Within PBEsol, an isolated Ir adatom at a close-packed step of the Ir(100) surface (remark: the same calculation in r2SCAN+rVV10 missed its lab check on metal adatoms) is found to have an adatom adsorption energy at the lower step edge, referenced to the isolated atom (negative if bound) of -7.922 eV.
Within PBEsol, a single Ru adatom at a B step of stepped Ru(0001) (triangular microfacet, every third step-edge site being Co) (remark: the same calculation in r2SCAN+rVV10 missed its lab check on metal adatoms; functionals disagree on its spin; the added element's arrangement is assumed) is found to have an adatom adsorption energy at the lower step edge, referenced to the isolated atom (negative if bound) of -6.826 eV.